Simulation summary

Compound	Case	Functional	Remark	E_ads of the molecule (negative = bound) [eV]
amorphous SiO2 surface with an OH density of 4.1 nm⁻²	chlorotrimethylsilane adsorbed, slab cell with a surface area of 1.45 nm²	rev-vdW-DF2//r2SCAN+rVV10	not checked against measurements; one patch of a glass that a learned potential made; the slab has a lower form	-0.82
bare TiN(100) surface	MoF6 adsorbed on a full inhibitor layer of bis(dimethylamino)dimethylsilane (bound by SiMe2(NMe2)2 → SiC4H12N* + C2H6N*; 1.1 per nm²), slab cell with a surface area of 1.78 nm²	rev-vdW-DF2//r2SCAN+rVV10	not checked against measurements; its electronic state is in doubt	-4.11
clean Ru(0001) surface	tetrakis(dimethylamido)hafnium adsorbed on a full inhibitor layer of pyridine (bound by pyridine → pyridine*; 2.5 per nm²), less one molecule per cell,, slab cell with a surface area of 1.57 nm²	optB88-vdW//r2SCAN+rVV10	not checked against measurements	-1.27
bare W(110)	Mo(C6H6)2 adsorbed on a full inhibitor layer of (dimethylamino)trimethylsilane (bound by SiMe3(NMe2) → SiC5H14N* + ½ H2; 2.0 per nm²), less one molecule per cell,, 1.48 nm² cell	rev-vdW-DF2//r2SCAN+rVV10	not checked against measurements; a structure isn't fully relaxed	-2.99
non-crystalline Si3N4 with 4.3 surface NH2 and 4.3 surface NH per square nanometer	HfCl4 adsorbed on a full inhibitor layer of methanesulfonic acid (bound by MeSO3H + NH2* → CH3SO3* + NH3; 3.4 per nm²), less one molecule per cell,, slab cell with a surface area of 1.16 nm²	optB88-vdW//r2SCAN+rVV10	not checked against measurements; a better pose may have been missed; one patch of a glass that a learned potential made; the slab has a lower form	-1.23
amorphous TiO2 surface with an OH density of 4.1 nm⁻²	HfCl4 adsorbed on a full inhibitor layer of ethanol (bound by EtOH + OH* → C2H5O* + H2O; 4.1 per nm²), less one molecule per cell,, slab cell with a surface area of 1.46 nm²	HSE06-D3(BJ)//r2SCAN+rVV10	not checked against measurements; includes a rearrangement of the surface; one patch of a glass that a learned potential made	-2.14
Si(100)-(2×1), with one H on each dimer atom	MoO2Cl2 adsorbed on a full inhibitor layer of butylphosphonic acid (bound by BuPO3H2 + H* → PC4H10O3* + H2; 5.1 per nm²), less one molecule per cell,, 1.18 nm² cell	r2SCAN+rVV10	not checked against measurements; includes a rearrangement of the surface	-0.95
amorphous Al2O3 with 7.2 OH per nm²	MoO2Cl2 adsorbed on a full inhibitor layer of 1,2-ethanedithiol (bound by ethanedithiol + OH* → C2H5S2* + H2O; 2.7 per nm²), less one molecule per cell,, 1.11 nm² cell	ωB97M-V//r2SCAN+rVV10	not checked against measurements; one patch of a glass that a learned potential made; the slab has a lower form	-1.41
clean Mo(110) surface	MoCl5 adsorbed on a full inhibitor layer of HCOOH (bound by HCOOH → CHO2* + ½ H2; 7.2 per nm²), less one molecule per cell,, slab cell with a surface area of 1.54 nm²	r2SCAN+rVV10	not checked against measurements	-2.79
wurtzite CoO(0001) with 5.7 bridging OH per nm² (a model of native cobalt oxide)	(cyclopentadienyl)trimethoxohafnium adsorbed, slab cell with a surface area of 1.40 nm²	r2SCAN+rVV10	not checked against measurements; includes a rearrangement of the surface	-2.25
clean Cu(111) surface	bis(ethylcyclopentadienyl)ruthenium adsorbed on a full inhibitor layer of 1,3-dimethylimidazol-2-ylidene (bound by IMe → C5H7N2* + ½ H2; 3.4 per nm²), less one molecule per cell,, slab cell with a surface area of 1.48 nm²	r2SCAN+rVV10	not checked against measurements	-0.88
amorphous HfO2 surface with an OH density of 6.7 nm⁻²	(cyclopentadienyl)tris(dimethylamido)hafnium adsorbed on a full inhibitor layer of acetic acid (bound by AcOH + OH* → C2H3O2* + H2O; 6.7 per nm²), less one molecule per cell,, slab cell with a surface area of 1.19 nm²	r2SCAN+rVV10	not checked against measurements; a better pose may have been missed; one patch of a glass that a learned potential made	-0.78